Calculated properties

rev-vdW-DF2 run on Si(001)-2×1 with adsorbed H on all spectator sites, band of the Ge-H stretch of GeH bonded to Ge and Si (one mode per cell) at the reacting site after the step GeH3* → GeH* + H2(g) (at the two atoms of one dimer (Ge-GeH3 and Ge-H)), 2.4 nm² cell (remark: not checked against measurements; the product may have lower forms) finished: absolute IR intensity A per cell (E-field perpendicular to the surface) = 13 km/mol